[MACE-MPA-0 (machine-learned potential)] MnFe2Pd3 (space group Pmmm): shear modulus (VRH average) = 67.32 GPa, isotropic Young's modulus in the Voigt–Reuss–Hill (VRH) scheme = 176.6 GPa, Poisson's ratio (Hill) = 0.312, longitudinal sound velocity vl (polycrystalline) = 5.131 km/s, polycrystalline transverse sound velocity = 2.684 km/s, θD^el = 367.5 K